Simulation summary

| crystal | space group | case | theory | remark | result |
|---|---|---|---|---|---|
| BaCuSb | P6₃/mmc | (112̄0)-oriented surface, 6.8 Å thick film | HSE06 hybrid DFT | - | computed bandgap energy 0.99 eV |
| O₂W | Fm3̄m | - | GGA-PBEsol | - | DOS within ~0.4 eV of EF 1.230 states/eV per atom |
| Au7Cu2 | P-62m | (10-10) surface, 20.0 Å film | GGA-PBEsol | - | DOS within ~0.2 eV of EF 0.280 states/eV per atom |
| BaLa₂O₆Ru | R3̄ | lutetium dopant on a lanthanum site (LuLa), 1 in every 8 substituted | HSE06 hybrid DFT | - | computed gap between the highest occupied and lowest unoccupied levels 2.094 eV; net spin magnetization integrated over the cell 8 Bohr magnetons; maximum site-projected spin moment 1.621 Bohr magnetons |
| Co₃IrNi | R3m | (112̄0)-oriented surface, 5.1 Å thick film | r2SCAN meta-GGA | - | computed bandgap energy 0.00 eV |
| tetragonal C₂Y | I4/mmm | niobium dopant on an yttrium site (NbY), 1 in every 8 substituted | GGA-PBEsol | - | DOS within ~0.4 eV of EF 0.264 states/eV per atom |
| AlCo₂Ru | Fm3̄m | - | GGA-PBEsol | - | magnetization M 1.01 μB per atom |
| BrCaO | C2/m | 2D sheet, 1L | HSE06+D3 | - | cleaving energy 0.15 J m⁻² |
| O₈PbSiSn₅ | P4̄m2 | middle pair | PET-OMAD-S (machine-learned potential) | doubtful: the cells may differ in a second way, such as a distortion that only some of them made, so their differences needn't come from the stated change | E_int of the pair (< 0 for attraction) 0.040 eV |
| La₃Ru | Pnma | zirconium dopant on a lanthanum site (ZrLa) (site 1 of 2), doped with 4.17% zirconium | r2SCAN meta-GGA | - | lattice parameter along the a axis 7.246 angstrom; lattice constant b 10.07 angstrom; unit-cell parameter c 6.732 angstrom; mean dopant–neighbour distance over the 2 closest atoms 2.620 angstrom; ΔV_atom/V_atom -1.493 % |
| Au₃Sn₄ | - | (100) slab, ~8 Å thick, indexed on the ordered crystal's axes | MVS | - | DOS within ~0.2 eV of EF 0.478 states/eV per atom |
| Rh₈W | I4/mmm | - | GAM | - | DOS within ~0.2 eV of EF 1.063 states/eV per atom |
| Ba₂NbO₆Ti | Fm3̄m | neutral vacancy on the barium sublattice (VBa), supercell size: 40 atoms | HSE06 hybrid DFT | - | DOS within ~0.4 eV of EF 0.159 states/eV per atom |
| As₂CoRhSr | I4̄m2 | (1 0 0)-oriented surface, 5.9 Å thick film | r2SCAN meta-GGA | doubtful: it includes the strain energy of another functional's geometry | surface energy γ 1.11 J m⁻² |
| Fe₂Pt | Pnma | neutral boron in an interstitial position (Bᵢ), Fe-rich limit, 24-atom supercell | HSE06 hybrid DFT | doubtful: it includes the strain energy of another functional's geometry | energy of formation 1.54 eV |
| IrRhSi₂Zn₄ | P6̄m2 | (112̄0)-oriented surface, 10.1 Å thick film | r2SCAN+SOC | doubtful: the cell's symmetry or starting geometry may have kept it from a lower structure | electron work function 4.82 eV |
| Nb3MoRu2 | P4/mmm | (110) surface, 9.0 Å film | r2SCAN meta-GGA | - | electron work function 4.53 eV |
| Au₄Fe | - | (101) slab, ≈8-Å-thick layer, film plane {551} in the underlying cubic frame, outermost Au exchanged for Hg | GGA-PBEsol | - | electron work function 4.69 eV |
| Ir4CoAl5 | P4/mmm | (101) surface, 11.6 Å film | PBEsol+DMFT | - | computed bandgap energy 0.00 eV |
| NiPdV₂ | Cmmm | - | GGA-PBEsol | - | θD from elastic constants 480.8 K |
| C₆NbSc₃Ta₂ | C2/m | (0 1 0)-oriented surface, 9.5 Å thick film | r2SCAN meta-GGA | - | electron work function 3.52 eV |
| Hf₄Se₈Te₂Zr | - | 2D sheet | MS1 | - | VBM depth below vacuum 5.10 eV |
| Ga₄PSb₃ | P4̄3m | - | r2SCAN meta-GGA | - | calculated density 5.288 g/cm3; average nearest-neighbor distance 2.512 angstrom; lattice parameter along the a axis 5.963 angstrom; average distance from Sb to its 4 nearest neighbors 2.633 angstrom |
| Ge₁₁Sn | C2 | boron dopant on a germanium site (BGe) (site 4 of 6), 1 in every 22 substituted | HSE06 hybrid DFT | doubtful: it includes the strain energy of another functional's geometry | substitutional energy 1.63 eV |